We ran transition-state theory on rev-vdW-DF2//r2SCAN+rVV10 (no better than guessing on published processes) on the initial uptake of tricarbonyl(1,3-cyclohexadiene)ruthenium after the inhibitor trimethoxy(propyl)silane (100 Pa; a layer with a one-molecule gap in each cell wherever it stays) on bare Ru(0001) versus methylated amorphous SiO2 (a model of SiOCH), with 2.8 Si-CH3 and 1.4 OH per nm² (precursor at 10 Pa) (remark: this method missed its lab check on sticking probabilities; first steps on ideal surfaces, not a film's selectivity; one patch of a glass that a learned potential made; the limits are for a further step that takes 1 s or no time; the slab may have a lower form; this approach missed its lab check on selectivity; uptake on Ru(0001) may be too high) and found that its lower estimate of log10 of the relative uptake rate, Ru(0001) vs. SiOCH, at T = 150 °C is 15.1, its lower estimate of log10 of the relative uptake rate, Ru(0001) vs. SiOCH, at T = 250 °C is 13.5, its lower estimate of log10 of the relative uptake rate, Ru(0001) vs. SiOCH, at T = 350 °C is 12.4, its upper bound of log_10(r_Ru(0001)/r_SiOCH), r = uptake rate, at 150 °C is 17.6, its upper bound of log_10(r_Ru(0001)/r_SiOCH), r = uptake rate, at 250 °C is 15.3 and its upper bound of log_10(r_Ru(0001)/r_SiOCH), r = uptake rate, at 350 °C is 13.7.